At the PBEsol level, Fe4Ir (I4/m) ([110] axis strained by +3%, remaining dimensions unchanged) shows a frequency of the lowest Γ-point optical mode (negative values denote imaginary frequencies) of 158.1 1/cm.

At the PET-OMat-S (machine-learned potential) level, Mg4STe3 (Amm2) shows a frequency of the lowest Γ-point optical mode (negative values denote imaginary frequencies) of 33.75 1/cm.

At the PBEsol level, Ca6Se3O2 (C2/m) (+1% biaxial strain in the (001) plane, other dimensions held) shows a frequency of the lowest Γ-point optical mode (negative values denote imaginary frequencies) of 47.06 1/cm.

According to PBEsol, V2Al3 (C2/m) has a frequency of the lowest Γ-point optical mode (negative values denote imaginary frequencies) of 191.0 1/cm.

At the PBEsol level, Ba3Lu4O9 (R3) (+2.4% biaxial strain parallel to (10-10), zero out-of-plane strain) shows a frequency of the lowest Γ-point optical mode (negative values denote imaginary frequencies) of 39.64 1/cm, a mean electronic dielectric constant ε_∞ of 4.333 and a direction-averaged n(0) of 2.082.

According to PBEsol, KCu4P3 (R-3m) has a frequency of the lowest Γ-point optical mode (negative values denote imaginary frequencies) of 68.26 1/cm.

According to PET-MAD-S 1.6 (machine-learned potential), CsAgF5 (C2/m) has a frequency of the lowest Γ-point optical mode (negative values denote imaginary frequencies) of 58.20 1/cm.

At the r²SCAN level, Cu3Al (Imm2) shows a frequency of the lowest Γ-point optical mode (negative values denote imaginary frequencies) of 96.79 1/cm.

At the r²SCAN level, dihafnium silicide (I4/mcm) (uniaxial [110] strain of +1%) shows a frequency of the lowest Γ-point optical mode (negative values denote imaginary frequencies) of 107.6 1/cm.

According to r²SCAN, IrCoNi2Si2 (P4mm) (remark: doubtful: the run may have ended in a false, metastable or unconverged electronic or spin state) has a frequency of the lowest Γ-point optical mode (negative values denote imaginary frequencies) of -481.4 1/cm.

At the PET-OMAD-S (machine-learned potential) level, LiHS (Ama2) (on the lattice of LiHSe) (remark: doubtful: it relaxed to a cell whose proportions differ from the given one's by over 8%) shows a frequency of the lowest Γ-point optical mode (negative values denote imaginary frequencies) of 116.2 1/cm.

At the r²SCAN level, SrAu2SiSSe3 (P1) shows a frequency of the lowest Γ-point optical mode (negative values denote imaginary frequencies) of 28.03 1/cm.

According to PBEsol, Nb2Pd (Fmmm) (+1% biaxial strain parallel to (100), zero out-of-plane strain) has a frequency of the lowest Γ-point optical mode (negative values denote imaginary frequencies) of 79.47 1/cm.

According to MEAM (force field), Co5Ni (P4/mmm) has a frequency of the lowest Γ-point optical mode (negative values denote imaginary frequencies) of 103.5 1/cm.

According to PBEsol, Al3SbSe2 (Immm) (at p = 0.5 GPa) has a frequency of the lowest Γ-point optical mode (negative values denote imaginary frequencies) of 56.57 1/cm.

At the r²SCAN level, Mg2STe (P3m1) (uniaxial [0001] strain of -3%) shows a frequency of the lowest Γ-point optical mode (negative values denote imaginary frequencies) of 32.50 1/cm.

At the MACE-MPA-0+D3(BJ) (machine-learned potential) level, Ba3NiO4 (R-3c) (uniaxial [11-20] strain of -2.4%) shows a frequency of the lowest Γ-point optical mode (negative values denote imaginary frequencies) of 40.65 1/cm.

At the PBEsol level, SrCuBi (P-6m2) shows a frequency of the lowest Γ-point optical mode (negative values denote imaginary frequencies) of 60.07 1/cm.

According to r²SCAN, ScCu4In (F-43m) (uniaxial [001] strain of +0.8%) has a frequency of the lowest Γ-point optical mode (negative values denote imaginary frequencies) of 107.4 1/cm.

At the HSEsol level, indium(I) selenide (P-3m1) shows a frequency of the lowest Γ-point optical mode (negative values denote imaginary frequencies) of 85.59 1/cm.

At the HSE06 level, SrCo3Ga2 (P6/mmm) (at the lattice parameters of SrIr3Ga2) (remark: doubtful) shows a frequency of the lowest Γ-point optical mode (negative values denote imaginary frequencies) of 84.03 1/cm.

According to PBEsol, barium hexafluorostannate (R-3m) ([11-20] axis strained by +2%, remaining dimensions unchanged) has a frequency of the lowest Γ-point optical mode (negative values denote imaginary frequencies) of -27.49 1/cm, a mean electronic dielectric constant ε_∞ of 2.409 and a direction-averaged n(0) of 1.552.

According to HSE06, Ba2PdAuP2 (P-6m2) (at p = 6 GPa) has a frequency of the lowest Γ-point optical mode (negative values denote imaginary frequencies) of 71.11 1/cm.

According to r²SCAN, SnZrGe2O7 (C2) has a frequency of the lowest Γ-point optical mode (negative values denote imaginary frequencies) of -41.39 1/cm.

According to optB88-vdW, La2Rh (R-3m) has a frequency of the lowest Γ-point optical mode (negative values denote imaginary frequencies) of 79.03 1/cm.

At the PBEsol level, Hg3Zn2Te5 (I-4m2) (uniaxial [001] strain of +2.4%) shows a frequency of the lowest Γ-point optical mode (negative values denote imaginary frequencies) of 19.87 1/cm.

At the PET-OMAD-S+D3(BJ) (machine-learned potential) level, NaLiIn2Te4 (I-4) shows a frequency of the lowest Γ-point optical mode (negative values denote imaginary frequencies) of 16.96 1/cm.

At the r²SCAN level, gallium(III) nitride (R3m) (under biaxial strain of -0.8% in the (0001) plane) shows a frequency of the lowest Γ-point optical mode (negative values denote imaginary frequencies) of 89.74 1/cm, a mean electronic dielectric constant ε_∞ of 5.427, a direction-averaged n(0) of 2.330 and a birefringence (n_e − n_o) of 0.032. When unstrained GaN (hexagonal, P63mc) is measured, the electronic permittivity is 5.35 (298 K) and the refractive index is 2.4.

At the PBEsol level, PtCu2Al (F-43m) shows a frequency of the lowest Γ-point optical mode (negative values denote imaginary frequencies) of 130.6 1/cm.

At the optPBE-vdW level, In6PSb5 (C222) shows a frequency of the lowest Γ-point optical mode (negative values denote imaginary frequencies) of 33.29 1/cm.

According to SevenNet-l3i5 (machine-learned potential), NbTiN (P4/nmm) has a frequency of the lowest Γ-point optical mode (negative values denote imaginary frequencies) of 112.7 1/cm.

At the PBEsol level, ZrMoN (P4/nmm) (at p = 8 GPa) shows a frequency of the lowest Γ-point optical mode (negative values denote imaginary frequencies) of 138.8 1/cm.